With B2GP-PLYP-D3(BJ)//ωB97X-D3(BJ), we obtain for the gas-phase dissociation SiMe3I → SiMe3 + I (remark: not checked against measurements) a bond dissociation energy (BDE) at 0 K of 3.51 eV.
Calculations on the unimolecular decomposition of GeHCl₂(g) to GeHCl(g) and Cl(g) with B2GP-PLYP-D3(BJ)//ωB97X-D3(BJ) (remark: not checked against measurements) yield a bond dissociation energy (BDE) at 0 K of 2.57 eV.
Calculations on the unimolecular decomposition of OsI₃(g) to OsI₂(g) and I(g) with CCSD(T)//ωB97X-D3(BJ) (remark: not checked against measurements) yield a bond dissociation energy (BDE) at 0 K of 2.03 eV.
With r2SCAN-D4//ωB97X-D3(BJ), we obtain for Al₂Cl₆(g) dissociating to AlCl₃(g) + AlCl₃(g) (remark: not checked against measurements) a bond dissociation energy (BDE) at 0 K of 1.35 eV.
With B2GP-PLYP-D3(BJ)//ωB97X-D3(BJ), we obtain for the gas-phase dissociation EtCOMe → CH3CO + C2H5 (parent molecule: 2-butanone) (remark: not checked against measurements) a bond dissociation energy (BDE) at 0 K of 3.41 eV.
Calculations on the unimolecular decomposition of RuH₂Cl₂(g) to RuH₂Cl(g) and Cl(g) with PBE0-D3(BJ)//ωB97X-D3(BJ) (remark: not checked against measurements; a species has a lower, rearranged form) yield a bond dissociation energy (BDE) at 0 K of 3.83 eV.
With PBE0-D3(BJ)//ωB97X-D3(BJ), we obtain for the gas-phase dissociation TiF4(NMe3) → TiF3(NMe3) + F (remark: not checked against measurements) a bond dissociation energy (BDE) at 0 K of 5.27 eV.
With B2GP-PLYP-D3(BJ)//ωB97X-D3(BJ), we obtain for the gas-phase dissociation Me-amd → CH3NC(CH3)NCH2 + H (parent molecule: the neutral radical of the N,N'-dimethylacetamidinato ligand) (remark: not checked against measurements) a bond dissociation energy (BDE) at 0 K of 1.59 eV.
Calculations on bond scission in a free TaF₅(CO) molecule to form TaF₅ and CO with B2GP-PLYP-D3(BJ)//ωB97X-D3(BJ) (remark: not checked against measurements) yield a bond dissociation energy (BDE) at 0 K of 0.44 eV.
Calculations on the gas-phase dissociation HfCl3(NMe2) → HfCl2(NMe2) + Cl with r2SCAN-D4//ωB97X-D3(BJ) (remark: not checked against measurements) yield a bond dissociation energy (BDE) at 0 K of 5.29 eV.
Calculations on the gas-phase dissociation Co(MeCp)(CO)2 → Co(MeCp)(CO) + CO with B2GP-PLYP-D3(BJ)//ωB97X-D3(BJ) (remark: not checked against measurements; the double hybrid and the other functionals disagree; spin-contaminated) yield a bond dissociation energy (BDE) at 0 K of 2.70 eV.
Calculations on the gas-phase dissociation AlF3(SMe2) → AlF2(SMe2) + F with PBE0-D3(BJ)//ωB97X-D3(BJ) (remark: not checked against measurements) yield a bond dissociation energy (BDE) at 0 K of 6.76 eV.
Calculations on the unimolecular decomposition of CF₂ClI(g) to CF₂I(g) and Cl(g) with B2GP-PLYP-D3(BJ)//ωB97X-D3(BJ) (remark: not checked against measurements) yield a bond dissociation energy (BDE) at 0 K of 3.27 eV.
Calculations on the unimolecular decomposition of MoO(OH)(g) to Mo(OH)(g) and O(g) with r2SCAN-D4//ωB97X-D3(BJ) (remark: not checked against measurements) yield a bond dissociation energy (BDE) at 0 K of 6.68 eV.
Calculations on the gas-phase dissociation GaMe2(NH3) → GaMe2 + NH3 with B2GP-PLYP-D3(BJ)//ωB97X-D3(BJ) (remark: not checked against measurements) yield a bond dissociation energy (BDE) at 0 K of 0.55 eV.
With r2SCAN-D4//ωB97X-D3(BJ), we obtain for the unimolecular decomposition of PtO₃(g) to PtO₂(g) and O(g) (remark: not checked against measurements) a bond dissociation energy (BDE) at 0 K of 3.11 eV.
With ωB97M-V//ωB97X-D3(BJ), we obtain for bond scission in a free Zr(NH₂)₃ molecule to form Zr(NH₂)₂ and NH₂ (remark: not checked against measurements; a ground state's spin is unsure; spin-contaminated) a bond dissociation energy (BDE) at 0 K of 4.49 eV.
Calculations on the gas-phase dissociation HfCp(OMe)2 → HfCp(OMe) + OCH3 with B2GP-PLYP-D3(BJ)//ωB97X-D3(BJ) (remark: not checked against measurements) yield a bond dissociation energy (BDE) at 0 K of 5.14 eV.
With CCSD(T)//ωB97X-D3(BJ), we obtain for the gas-phase dissociation YH(OMe)2 → Y(OMe)2 + H (remark: not checked against measurements) a bond dissociation energy (BDE) at 0 K of 2.93 eV.
Calculations on the gas-phase dissociation AlHMe2 → AlHMe + CH3 with ωB97M-V//ωB97X-D3(BJ) (remark: not checked against measurements) yield a bond dissociation energy (BDE) at 0 K of 3.62 eV.
Calculations on the unimolecular decomposition of NiF(OH)(g) to Ni(OH)(g) and F(g) with r2SCAN-D4//ωB97X-D3(BJ) (remark: not checked against measurements) yield a bond dissociation energy (BDE) at 0 K of 5.32 eV.
Calculations on the gas-phase dissociation InMe2(OSiMe3) → InMe(OSiMe3) + CH3 with r2SCAN-D4//ωB97X-D3(BJ) (remark: not checked against measurements) yield a bond dissociation energy (BDE) at 0 K of 2.34 eV.
With ωB97M-V//ωB97X-D3(BJ), we obtain for bond scission in a free CH₃CO molecule to form CO and CH₃ (parent molecule: acetyl radical) (remark: not checked against measurements) a bond dissociation energy (BDE) at 0 K of 0.45 eV.
Calculations on the gas-phase dissociation AlMe3(NMe3) → AlMe2(NMe3) + CH3 with B2GP-PLYP-D3(BJ)//ωB97X-D3(BJ) (remark: not checked against measurements) yield a bond dissociation energy (BDE) at 0 K of 3.63 eV.